Calculated properties

With r2SCAN + transition-state theory with r2SCAN vibrations, we obtain for the silicon adatom on the mixed rhodium–silicon termination of MnP-type RhSi(010) (surface reconstruction not considered) (remark: this method missed its lab check on pure metals' adatoms) a log10 of the [100]-direction defect diffusion coefficient in cm²/s at 300 °C of -11.8, a lg(δD) for surface mass transport parallel to [100], δD in cm³/s, T = 100 °C, stoichiometric crystal of -28.9, a lg(δD) for surface mass transport parallel to [100], δD in cm³/s, T = 300 °C, stoichiometric crystal of -22.4 and a lg(δD) for surface mass transport parallel to [100], δD in cm³/s, T = 400 °C, stoichiometric crystal of -20.6.
Calculations on substitutional Nb on the Si sublattice paired with a single Si vacancy in niobium disilicide (NbSi2) in P6222 with r2SCAN + transition-state theory with r2SCAN vibrations (remark: this method missed its lab check on diffusion in compounds) yield a log10(D_defect,c / cm² s⁻¹) at 300 °C of -16.8.
With PBEsol + transition-state theory with r2SCAN vibrations, we obtain for Vac(Al) in Zr3Al in Pm-3m (remark: the same calculation in r2SCAN missed its lab check on diffusion in compounds) a log10 Dd (Dd in cm²/s, diffusivity of the defect itself, T = 300 °C) of -19.1.
With RPBE + transition-state theory with r2SCAN vibrations, we obtain for V_Al on Al-terminated I4/mmm Al4Ca(101) (most stable bulk-truncated termination) (remark: the same calculation in r2SCAN missed its lab check on pure metals' adatoms; this ideal face wouldn't be stable in equilibrium) a log10 of the in-plane defect diffusivity perpendicular to [010] in cm²/s at 300 °C of -5.5, a log₁₀ δD (surface mass transport, cm³/s, 100 °C, across [010], stoichiometric) of -19.6, a log₁₀ δD (surface mass transport, cm³/s, 300 °C, across [010], stoichiometric) of -15.2 and a log₁₀ δD (surface mass transport, cm³/s, 400 °C, across [010], stoichiometric) of -14.0.
With RPBE + transition-state theory with r2SCAN vibrations, we obtain for Si(i) in dipalladium silicide (Pd2Si) in P-62m (remark: the same calculation in r2SCAN missed its lab check on diffusion in compounds; the barrier is too low for transition-state theory; the vibrations may not be converged with the k-points; the crystal distorts easily, so it may depend on the cell; may be far off, as the crystal is nearly unstable) a log10(D_defect,c / cm² s⁻¹) at 300 °C of -3.6.
Calculations on the Al vacancy on Al-terminated fluorite AuAl2(111) (most stable bulk-truncated termination) with PBEsol + transition-state theory with r2SCAN vibrations (remark: the same calculation in r2SCAN missed its lab check on pure metals' adatoms; this ideal face wouldn't be stable in equilibrium) yield a base-10 logarithm of the defect diffusion coefficient (cm²/s) at 300 °C of -9.1, a base-10 logarithm of the surface mass-transport coefficient δD in cm³ s⁻¹ at 100 °C, stoichiometric material of -27.5, a base-10 logarithm of the surface mass-transport coefficient δD in cm³ s⁻¹ at 300 °C, stoichiometric material of -21.2 and a base-10 logarithm of the surface mass-transport coefficient δD in cm³ s⁻¹ at 400 °C, stoichiometric material of -19.4.
With PBEsol + transition-state theory with r2SCAN vibrations, we obtain for Vac(Al) in Cu2Al3 in P-3m1 (remark: the same calculation in r2SCAN missed its lab check on diffusion in compounds; its lowest form is Cu vacancy plus Cu on Al's site) a log10(D_defect,c / cm² s⁻¹) at 300 °C of -10.6.
With PBEsol + transition-state theory with r2SCAN vibrations, we obtain for Zr(i) in zirconium monosilicide (ZrSi) in Cmcm (remark: the same calculation in r2SCAN missed its lab check on diffusion in compounds; its lowest form is Zr on Si's site plus Si interstitial; a lower path may exist) a log10 Dd ∥ b (defect diffusivity in cm²/s, T = 300 °C) of -15.0.